Calculated properties

Compound  Symmetry  Case  Functional  Remark  Result
indium telluride (In3Te2)  P-3m1  -  DFT-r2SCAN  on (0001)  potential of zero charge (r2SCAN) 0.31 V; double-layer capacitance (r2SCAN) 13.0 μF/cm²
barium samarium aluminum oxide (BaSmAlO4)  P212121  -  DFT-r2SCAN  4f levels left out  calculated band gap 4.79 eV
niobium tin carbide (Nb2Sn2C)  R-3m  -  r2SCAN+rVV10  -  total magnetic moment per atom 0.00 μB/atom
Mg2HgSe2  P3c1  -  r2SCAN+rVV10  -  density 5.14 g/cm3; decomposition energy (negative if stable) 126 meV atom⁻¹; E_coh 3.01 eV/atom
intermetallic Li2ThPt3  P6/mmm  -  DFT-r2SCAN  -  density 14.02 g/cm3; decomposition energy (negative if stable) 90 meV atom⁻¹; E_coh 5.21 eV/atom; D(EF) 0.37 per eV per atom
RuSO4  Cmcm  -  DFT-r2SCAN  -  bulk modulus K 110 GPa
Na2PtO2  Immm  -  DFT-r2SCAN  -  density 6.71 g/cm3; decomposition energy (negative if stable) -30 meV atom⁻¹; E_coh 3.95 eV/atom
niobium vanadium oxide (NbV3O10)  P21  (1 1 0) surface  DFT-r2SCAN  -  surface energy σ 0.51 J/m^2
Cs6Ta3Ni3Zn4As10  P-4m2  -  r2SCAN+rVV10  -  formation energy -0.53 eV/atom
Ba2Y3Te6  C2/m  (10-1) surface  r2SCAN+rVV10  -  work function Φ 2.97 eV
calcium iridium oxide (Ca3IrO6)  R-3  (11-20) surface  DFT-r2SCAN  perhaps lowered by a distortion  surface energy σ 1.42 J/m^2
lithium cadmium gallium sulfide (LiCdGaS3)  Cc  start: r²SCAN  GW (G0W0 from r2SCAN)  -  calculated band gap 3.98 eV
Re8Te8Se8AtCl31  P1  -  HSE06+D3  -  total magnetic moment per atom 0.00 μB/atom
BaCN2  I4/mcm  -  derived from HSE06, and from the study of self-trapping (r2SCAN, with the carrier's self-interaction removed), with any spin-orbit correction  -  calculated band gap (including any spin-orbit correction) minus the self-trapped hole level depth 2.96 eV
B2Po2O7  C2/m  -  DFT-PBEsol  -  volume per atom 11.3 Å³ per atom
ordered CuGaTe1.5Se0.5  C2  -  r2SCAN+rVV10  -  volume per atom 25.5 Å³ per atom
titanium molybdenum platinum nitride (Ti13Mo4Pt15N6)  Pm-3m  (1 1 0) surface  DFT-r2SCAN  -  surface energy σ 2.20 J/m^2
GaYSrGeO6  Pc  -  DD-r2SCANH with spin-orbit coupling  -  calculated band gap 5.84 eV
lanthanum copper magnesium sulfide (LaCuMgS3)  Cmcm  -  DFT-r2SCAN  -  density 4.63 g/cm3; decomposition energy (negative if stable) 29 meV atom⁻¹; E_coh 4.73 eV/atom
Sn2CuMgSiAs5  P1  -  DFT-r2SCAN  -  volume per atom 24.7 Å³ per atom
4H(b)-TaSe2  -  -  r2SCAN+rVV10  -  energy of exfoliation 24.2 meV/Å^2; exfoliation energy without dispersion correction 5.7 meV/Å^2
Sb2TeSe2  R3m  -  r2SCAN+rVV10  -  bulk modulus K 34 GPa
AgCu2SbSe4  I-42m  -  r2SCAN+rVV10  -  total magnetic moment per atom 0.00 μB/atom
AgAl2PS6  Fdd2  -  DFT-HSE06  -  calculated band gap 3.52 eV
Ni2Ga2Ge  P-3m1  (01-12) surface, no spin  DFT-r2SCAN  -  surface energy σ 1.11 J/m^2
LiCu3SiSe4  Pnma  -  DFT-HSE06  -  calculated smallest direct gap 1.67 eV
LaAgO3  Pbcm  element: O  DFT-r2SCAN  -  energy to create one oxygen vacancy on a crystal facet 1.19 eV
intermetallic Ba3Pd2  R-3  -  DFT-r2SCAN  -  formation energy -0.50 eV/atom
Ca3Li4Si2N6  P-1  -  DFT-r2SCAN  -  bulk modulus K 99 GPa
niobium carbide (Nb2C)  P-3m1  (01-11) surface  DFT-r2SCAN  -  work function Φ 4.33 eV
Nb3Ni  Pm-3n  interstitial O  DFT-r2SCAN  -  Δμ_tot of the cell upon incorporation of a single O atom 0.00 μB
nickel titanium oxide (NiTi8O18)  C2/m  -  DFT-r2SCAN  -  formation energy -3.01 eV/atom